Calculated properties

| formula | symmetry | case | theory | remark | surface formation energy [J/m²] |
|---|---|---|---|---|---|
| Ca6Al7O16 | I-43d | (110) surface | r2SCAN | - | 1.24 |
| Au3Pt2Ce | Imm2 | (101) surface plane | r2SCAN | - | 1.20 |
| calcium indium oxide | Pnma | (101) surface plane | r2SCAN | - | 1.43 |
| Mn4RbO8 | C2/m | (20-1) surface plane | r2SCAN | - | 0.55 |
| Mg3RhSn | Cmcm | (170) surface | r2SCAN | - | 1.02 |
| LiNbO3-type ZnSnO3 | R3c | (11-20) surface | r2SCAN+rVV10 | - | 1.81 |
| ZnNi4Sc | F-43m | (211) surface plane, without spin polarization | RPBE | - | 1.69 |
| BaCs4I6 | R-3c | (01-12) surface plane | r2SCAN | - | 0.14 |
| IrFeEr | Imma | (011) surface plane | r2SCAN | - | 2.11 |
| Ni3Fe5 | P4/mmm | (100) surface plane | r2SCAN | - | 2.53 |
| VMo | Cmmm | (101) surface | r2SCAN | - | 3.07 |
| Sc4Te3S2 | C2/m | (101) surface plane | r2SCAN | - | 0.47 |
| Zr2Au | I4/mmm | (001) surface | r2SCAN | - | 1.50 |
| Ni2GaGe3 | R3m | (01-18) surface, no spin | r2SCAN | - | 1.07 |
| Ga2Ag2TeS3 | C2 | (001) surface plane | r2SCAN | - | 0.36 |
| Nb2TiCdO8 | P2 | (101) surface plane | r2SCAN | - | 1.47 |
| SnBeAsP | Cc | (10-1) surface plane | r2SCAN+rVV10 | - | 1.10 |
| CdPt7 | Fm-3m | (110) surface plane | r2SCAN | - | 1.70 |
| Ba8Ca7CdMo8F56 | P1 | (10-1) surface | r2SCAN+U | - | 0.52 |
| SrRh3Zn2 | P6/mmm | (10-10) surface | r2SCAN+rVV10 | - | 1.71 |
| Ga6Y2Ca | P6/mmm | (11-21) surface plane | r2SCAN | - | 1.02 |
| ordered In0.75Ga0.25Bi | P-43m | (411) surface plane | r2SCAN+rVV10 | perhaps lowered by a distortion | 0.50 |
| Mn2SmSi2 | I4/mmm | (105) surface plane | r2SCAN | - | 1.50 |
| ordered Mg0.6Hg0.4Se | I-4m2 | (101) surface plane | r2SCAN+rVV10 | may be polar | 0.55 |